Simulation summary

At the r2SCAN shifted to the HSE06 gap level, Rb2NaYbF6 (R-3) shows a direct optical absorption onset E_onset at 1 μm⁻¹ of 8.99 eV, a theoretical excess of the optical onset over the energy gap of 2.21 eV, a direct optical absorption onset E_onset at 10 μm⁻¹ of 10.43 eV, an absorption coefficient at 589 nm from direct transitions of 0.00 per μm and an ideal solar conversion efficiency of a 0.5 micron thick PV cell without phonon-assisted absorption of 0.0 %. At the r2SCAN level, TiVGa₂ (P4/mmm, no. 123) shows an intensity reflection coefficient at 450 nm of 47 %, an intensity reflection coefficient at 550 nm of 47 %, an intensity reflection coefficient at 633 nm of 50 % and an intensity reflection coefficient at 650 nm of 50 %. According to r2SCAN, Fe₂Zn (I4₁/amd, no. 141) has an intensity reflection coefficient at 450 nm of 54 %, an intensity reflection coefficient at 550 nm of 62 %, an intensity reflection coefficient at 633 nm of 63 % and an intensity reflection coefficient at 650 nm of 63 %. At the r2SCAN level, Mg₂Cu₆Al₅ (Pm3̄, no. 200) shows an imaginary part of the interband dielectric function at 3 eV of 16 and an imaginary part of the interband dielectric function at 5 eV of 5.4.